Simulation summary

r²SCAN gives V8Ru (R-3) (remark: the magnetic order is undecided) a maximum on-site magnetic moment of 0.20 μ_B, a magnetisation μ0M of 0.06 T and an unsigned degree of spin polarisation at EF of 9 %. r2SCAN+U predicts that orthorhombic CrVO4 (Cmcm) has a net magnetization of 0.00 Bohr magnetons per atom. first-order quasi-harmonic phonons in HSE06 (with r2SCAN's k-mesh correction) predicts that Zr4GeSi3 (P21/m) has a HSE06 volume at 300 K including vibrational effects of 17.91 Å³ per atom and a degree of cancellation of the positive part of the thermal expansion by negative-γ phonon modes at 300 K with the HSE06 hybrid functional of 0.00 %. r²SCAN predicts that NaRuO4 (I41/a) has a D_calc of 3.88 g/cm3, a ΔE vs. competing phases of 11 meV atom⁻¹ and an E_coh per atom of 4.29 eV atom⁻¹. r2SCAN+rVV10 gives the (041) facet of Hf2CuSi4 (Cmcm) an E_surf of 2.02 J/m2. HSE06 gives KSc2F7 (Cmmm) a calculated direct gap Eg^dir of 8.40 eV. r²SCAN gives Mg2Cd3Se5 (I-4m2) (remark: without LO-TO splitting) a maximum zone-center phonon frequency (no LO-TO splitting) of 316 cm-1. r2SCAN+rVV10 gives CrOF (Pmmn) a formation energy from the elements of -2.73 eV atom⁻¹.